When Al₇Os₅W in No. 107 is calculated with r2SCAN, the Drude plasma frequency for E ∥ a is 4.51 eV, the unscreened plasma frequency along b is 4.51 eV and the unscreened plasma frequency along c is 0.26 eV.